Calculations on TbHoNCl3 in C2/m, No. 12 with r2SCAN+rVV10 yield an electron density of states mass of 1.6 m_e, an effective density of conduction states at 300 K of 4.9e+19 per cm³, a distance to the next conduction band of 1.44 eV, a hole mass of 2.3 m_e, a hole density of states mass of 8.0 m_e and an effective density of valence states at 300 K of 5.6e+20 per cm³.
Calculations on Ti2Ta in P6/mmm with DFT-r2SCAN yield a colour CIELAB (L*) of 81, a colour CIELAB (a*) of 1, a colour CIELAB (b*) of 4 and a colour CIELAB (C*) of 4.
With r2SCAN+U, we obtain for BaSr2Fe2O6 in I4/mmm a hole mass (in the ab plane) of 0.87 m_e.
With DFT-r2SCAN, we obtain for Cu8AuSe6 in R-3, No. 148 an absorption of a small sphere in water (400 to 700 nm) of 13 μm²/μm³ and an absorption of a small sphere in water (700 to 1350 nm) of 9.5 μm²/μm³.
Calculations on NaSrP in P-62m, No. 189 with r2SCAN+SOC yield a valence spin splitting of 0.00 meV and a conduction spin splitting of 0.00 meV.
Calculations on C9H16Cl2NO8Pr in P-1 with r2SCAN+rVV10 yield an electron mass (at 8° from a) of 34 m_e.
With DFT-r2SCAN, we obtain for Mg8Ag in I4/mmm an interband ε2 (0.5 eV) of 48, an interband ε2 (0.75 eV) of 67, an interband ε2 (1 eV) of 62, an interband ε2 (1.25 eV) of 41, an interband ε2 (1.5 eV) of 33 and an interband ε2 (2 eV) of 10.
Calculations on Rb4InSbBr12 in P4/mmm, No. 123 with r2SCAN+rVV10 yield an electron density of states mass of 0.43 m_e, an effective density of conduction states at 300 K of 7.1e+18 per cm³, a distance to the next conduction band of 2.96 eV, a hole mass of 1.5 m_e, a hole density of states mass of 2.4 m_e and an effective density of valence states at 300 K of 9.5e+19 per cm³.
Calculations on Mg7Au2 in P-3m1, No. 164 with DFT-r2SCAN yield a plasma frequency of 6.50 eV, a rms Fermi velocity of 10.7 ×10⁵ m/s, a resistivity times mean free path of 12.9 ×10⁻¹⁶ Ω m², a lowest plasma frequency of 6.01 eV, a highest plasma frequency of 6.73 eV and a resistivity times mean free path along best axis of 12.3 ×10⁻¹⁶ Ω m².
With DFT-r2SCAN, we obtain for La2PtCu3 in Pmm2, No. 25 a width of hyperbolic range of 0.00 eV and a mean interband ε2 from 800 to 2500 nm of 38.
Calculations on BiGeTe3 in P2_1/m, No. 11 with r2SCAN+rVV10 yield a mean Bader basin volume (Bi) of 26.4 Å³, a mean Bader basin volume (Ge) of 20.1 Å³ and a mean Bader basin volume (Te) of 37.2 Å³.
With r2SCAN+U+rVV10, we obtain for PbInTiBr6 in P1, No. 1 an electron mass (at 15° from c) of 4.5 m_e, an electron mass (at 16° from [1−11]) of 8.9 m_e and an electron mass (at 10° from [110]) of 9.7 m_e.
With r2SCAN+rVV10, we obtain for potassium tin tribromide (KSnBr3) in Cmcm, No. 63 a field gradient Vzz (K) of 0.29 ×10²¹ V/m², a field gradient's asymmetry (K) of 0.62, a quadrupole coupling size (K) of 0.426 MHz, a highest NQR line (K) of 0.226 MHz, a field gradient Vzz (Sn) of -2.15 ×10²¹ V/m² and a field gradient's asymmetry (Sn) of 0.59.
With DFT-r2SCAN, we obtain for LaCu2InGe in P4/nmm a states at the Fermi level per eV per atom of its element (Ge 4p) of 0.36.
Calculations on Cs2PaI5Cl in I4mm with r2SCAN+rVV10 yield a quadrupole coupling size (Cl) of 1.81 MHz and a highest NQR line (Cl) of 0.903 MHz.
With DFT-r2SCAN, we obtain for YPb2 in Cmcm, No. 63 a nearest neighbours (Pb–Pb) of 3.16 Å and a nearest neighbours (Y–Pb) of 3.23 Å.
Calculations on Na2Sr3NpO6 in C2/m, No. 12 with DFT-r2SCAN yield a net moment of 0.00 μB/atom.
Calculations on La2MnSbO7 in Imma, No. 74 with r2SCAN+U yield a sizes of spin moments (with spin-orbit coupling, Mn) of 3.50 μB and a net spin moment (with spin-orbit coupling) of 4.00 μB per formula unit.
With r2SCAN+SOC, we obtain for CuCoZrS4 in Imma, No. 74 a valence spin splitting of 0.00 meV, a valence spin splitting coefficient α of 0.00 eV Å, a conduction spin splitting of 0.00 meV and a conduction spin splitting coefficient α of 0.00 eV Å.
With DFT-HSE06, we obtain for SrCaMgSi2O7 in P21 a calculated least direct gap of 6.67 eV and a calculated band gap with spin-orbit coupling of 6.31 eV.
With DFT-r2SCAN, we obtain for YZn11Si in C2/m, No. 12 a reflectance (450 nm) of 72 %, a reflectance (550 nm) of 71 %, a reflectance (633 nm) of 69 % and a reflectance (650 nm) of 69 %.
With DFT-r2SCAN, we obtain for SnNbO4 in Cm, No. 8 an electron density of states mass of 2.9 m_e, an effective density of conduction states at 300 K of 1.2e+20 per cm³, a distance to the next conduction band of 0.69 eV, a hole mass of 2.5 m_e, a hole density of states mass of 4.1 m_e and an effective density of valence states at 300 K of 2.1e+20 per cm³.
With DFT-r2SCAN, we obtain for Heusler Co2FeIn in Fm-3m, No. 225 a net moment of 1.38 μB/atom.
Calculations on NaSrInCl6 in P-31c with r2SCAN+rVV10 yield an electron mass (in the ab plane) of 0.86 m_e and an electron mass (along c) of 0.82 m_e.